Simulation summary

Compound; Case; Functional; Remark; Result
an SnS-type monolayer of Si2STe (Si and S above, Si and Te below); relaxed from a polar start; r2SCAN; "not checked against measurements; the polarization's branch is taken from another method; another form is lower than the polar one"; "2D in-plane polarisation 576 pC/m; effective charge from the dipole moment per metal atom divided by its polar displacement 4.4 e"
monolayer of NbOBr₂ isostructural with NbOI₂; biaxial strain: -1%, starting geometry for relaxation: polar; HSE06 on r2SCAN+rVV10 geometries; not checked against measurements; "2D in-plane polarisation 81 pC/m; effective charge from the dipole moment per metal atom divided by its polar displacement 10.0 e"
monolayer SiGeSe₂ in the SnS structure, Si and Se on top, Ge and Se at the bottom; initialized with a polar distortion and relaxed; r2SCAN; "not checked against measurements; the polarization's branch is taken from another method; another form is lower than the polar one"; "2D in-plane polarisation 564 pC/m; effective charge from the dipole moment per metal atom divided by its polar displacement 4.2 e"
SnS-type PbSnSSe monolayer with an upper Sn–S sublayer and a lower Pb–Se sublayer; initialized with a polar distortion and relaxed; HSE06 on r2SCAN+rVV10 geometries; "not checked against measurements; another form is lower than the polar one"; "2D in-plane polarisation 241 pC/m; change in electrostatic potential from the vacuum below to the vacuum above -0.695 V; effective charge from the dipole moment per metal atom divided by its polar displacement 4.3 e"